We ran GGA-PBEsol on HfO2 (hafnium(IV) oxide) [Pbcn] and found that its E_form is -3.5 eV atom⁻¹. Experiment gives HfO2 (phase not stated) a formation enthalpy of -1114 kJ/mol (298 K).
When a neutral missing Co atom (v_Co) (site 3 of 3) in Co5Ge [Cmmm] (36-atom cell) is calculated with r²SCAN, the density of states within about 0.4 eV of the Fermi energy is 0.720 states/eV per atom, the spin polarisation of the electronic states near the Fermi level is -54.88 %, the net magnetic moment of the simulation cell (spin only) is 49.56 μB and the largest single-site spin moment (m_max) is 1.862 μB.
We ran HISS on a neutral missing S atom (v_S) (next to 1 Ti and 2 Zr) in a sheet of Zr2TiS6 (27-atom cell) (remark: doubtful) and found that its calculated largest eigenvalue gap in the neighborhood of the Fermi level is 1.235 eV and its calculated HOMO-LUMO gap is 1.235 eV.
We ran PET-OMat-S (machine-learned potential) on Sc5Co2 [C2/c] and found that its lowest optical-branch frequency at the BZ center (negative for an imaginary mode) is 57.34 cm-1.
When the (11-20) face of TiSi2C3 [P3m1] (9.4 Å film) is calculated with HSE06, the electron affinity is 3.6 eV.
We ran GGA-PBEsol on Ta2WO6 [P42/mnm] and found that its lowest optical-branch frequency at the BZ center (negative for an imaginary mode) is 87.36 cm-1.
When Co at the Ni position (Co_Ni) in ZrNiCuZn [F-43m] (1 in 8) is calculated with GGA-PBEsol, the density of states within about 0.4 eV of the Fermi energy is 0.703 states/eV per atom, the spin polarisation of the electronic states near the Fermi level is -0.50 %, the net magnetic moment of the simulation cell (spin only) is 0.363 μB and the largest single-site spin moment (m_max) is 0.411 μB.
We ran optB88-vdW on Y5HfP6 [C2/m] and found that its density of states within about 0.4 eV of the Fermi energy is 0.183 states/eV per atom.
When Mn at the Cu position (Mn_Cu) (next to 4 Co and 8 Cu) in Co3AgCu3 [I4mm] (1 in 15) is calculated with optB88-vdW, the density of states within about 0.4 eV of the Fermi energy is 0.811 states/eV per atom, the spin polarisation of the electronic states near the Fermi level is -56.89 %, the net magnetic moment of the simulation cell (spin only) is 27.28 μB and the largest single-site spin moment (m_max) is 3.261 μB.
When the (110) face of Cs2AgRhF6 [Fm-3m] (9.3 Å film) is calculated with HSE06, the average nearest-neighbour interatomic distance is 2.223 Å, the vertical distance between the film's topmost and bottommost nuclei is 8.903 Å and the shortest interatomic contact is 1.940 Å.
When Ta at the Ti position (Ta_Ti) in LiNbO3-type zinc metatitanate (1 in 14) is calculated with r2SCAN+D3(BJ), the net magnetic moment of the simulation cell (spin only) is 1 μB and the largest single-site spin moment (m_max) is 0.115 μB.
We ran EV93 on the (10-11) face of alpha-quartz germanium(IV) oxide (10.3 Å film) and found that its electron affinity is 5.8 eV.
We ran HISS on the (100) face of YRh2Ga2 [P4/nmm] (8.4 Å film) and found that its density of states within about 0.2 eV of the Fermi energy is 0.350 states/eV per atom.
When the neutral O interstitial (O_i) in Zn3S2Se [I-4m2] (30-atom cell) is calculated with HSE06, the largest atomic shift in the host crystal is 0.458 Å.
We ran r2SCAN+SOC on Mg substituting for Zn in LaAu2Zn2 [I4/mmm] (1 in 10) and found that its density of states within about 0.4 eV of the Fermi energy is 0.531 states/eV per atom.
When a slab model of the (001) surface of MnNi2 (about 11 Å thick ({100} on the underlying cubic axes)) is calculated with GGA-PBEsol, the calculated band gap is 0.0 eV.
When the (110) face of Ti3W2Zn [P4/mmm] (6.7 Å film) is calculated with HSE06 (remark: doubtful: it includes the strain energy of another functional's geometry), the γ_surf is 2.5 J m⁻².
We ran GAM on the (10-10) face of CrRh2 [P63/mmc] (9.2 Å film) (remark: doubtful: it includes the strain energy of another functional's geometry) and found that its γ_surf is 2.2 J m⁻².
When the neutral H interstitial (H_i) in SnGe3Si6 [I-4m2] (30-atom cell) is calculated with r²SCAN, the calculated largest eigenvalue gap in the neighborhood of the Fermi level is 0.282 eV and the calculated HOMO-LUMO gap is 0.000 eV.
We ran HLE16 on Mg2Zn3Te5 [I-4m2] and found that its calculated largest eigenvalue gap in the neighborhood of the Fermi level is 2.422 eV and its calculated HOMO-LUMO gap is 2.422 eV.
When Zr3TiGe2 [Fmm2] is calculated with MACE-MPA-0 (machine-learned potential), the K_0 is 112 GPa.
We ran MACE-MPA-0 (machine-learned potential) on NbWRh2Ni4 [Cmmm] and found that its atomic volume is 13 A^3/atom.
We ran r²SCAN on a neutral Zn-on-Te antisite defect (Zn_Te) in La5Zn2Te [I4/mcm] (32-atom cell) and found that its density of states within about 0.4 eV of the Fermi energy is 1.030 states/eV per atom.
We ran SevenNet-0 (machine-learned potential) on a neutral missing Ga atom (v_Ga) (site 3 of 6) in Ga8As5Sb3 [Pmm2] (32-atom cell, from the pure elements) and found that its defect formation energy is 2.0 eV.
When the (10-11) face of Ag3Te [P63/mmc] (10.6 Å film) is calculated with r2SCAN+SOC (remark: doubtful: it includes the strain energy of another functional's geometry), the γ_surf is 0.2 J m⁻².
When the (010) surface of RhCo4Pt3 [C2/m] (5.3 Å film) is calculated with GGA-PBEsol, the density of states within about 0.2 eV of the Fermi energy is 1.309 states/eV per atom, the spin polarisation of the electronic states near the Fermi level is -47.18 % and the largest single-site spin moment (m_max) is 2.038 μB.
We ran MS-PBEl on I substituting for Se (site 1 of 3) in Pt5S5Se3Te2 [P3m1] (1 in 9) (remark: doubtful: it includes the strain energy of another functional's geometry) and found that its substitution energy is 0.9 eV.
We ran HSE06 on Mg at the Ti position (Mg_Ti) in L12 titanium trialuminide [Pm-3m] (1 in 8) and found that its density of states within about 0.4 eV of the Fermi energy is 0.418 states/eV per atom.
We ran GGA-PBEsol on a neutral Ag self-interstitial (Ag_i) in Mg5RhAg [P4/mmm] (28-atom cell, from the pure elements) and found that its defect formation energy is -0.8 eV.
When Co at the Ni position (Co_Ni) in NiBiAsO5 [P-1] (1 in 4) is calculated with HSEsol, the calculated largest eigenvalue gap in the neighborhood of the Fermi level is 3.752 eV, the calculated HOMO-LUMO gap is 3.752 eV, the net magnetic moment of the simulation cell (spin only) is 9 μB and the largest single-site spin moment (m_max) is 2.677 μB.
When In at the Sn position (In_Sn) (site 3 of 3) in AuCu7Sn8 [P2/m] (1 in 16) is calculated with PET-MAD-S 1.6 (machine-learned potential), the substitution energy is -0.1 eV.
We ran r²SCAN on Ge substituting for P in ε-VPO5 [Cc] (1 in 4) and found that its substitution energy is 5.0 eV.